Computed values

Formula & System & Method & Remark & Log10 of the uptake rate on Mo(110) over that on TiO2 (250 °C) & Log10 of the uptake rate on Mo(110) over that on TiO2 (400 °C) & Log10 of the uptake rate on Mo(110) over that on TiO2 (550 °C) \\
\hline
bare Mo(110) as against amorphous TiO$_2$ with 4.1 × 10¹⁴ OH/cm² & initial uptake of MoO2Cl2 after the inhibitor (dimethylamino)trimethylsilane (100 Pa; a layer with a one-molecule gap in each cell wherever it stays), precursor partial pressure 10 Pa & transition-state theory on rev-vdW-DF2//r²SCAN+rVV10 (no better than guessing on published processes) & this method missed its lab check on sticking probabilities; first steps on ideal surfaces, not a film's selectivity; one patch of a glass that a learned potential made; this approach missed its lab check on selectivity; uptake on Mo(110) may be too high; uptake on TiO2 may be too low & 5.7 & 5.7 & 5.6 \\